First-principles data

[DFT-PBEsol] manganese magnesium selenide MnMg3Se4 in #111: net moment = 0.00 μB/atom
[DFT (r2SCAN)] ZrTi intermetallic in #187, 3:3 superlattice: resistivity times mean free path, ρλ (along c) = 33.46 10⁻¹⁶ Ω m²